Simulation summary

## TiAl (titanium monoaluminide) (P-6m2, no. 187)
DFT (r2SCAN) results
near-Fermi-level density of states (DOS, window half-width ≈ 0.4 eV): 1.018 states/eV per atom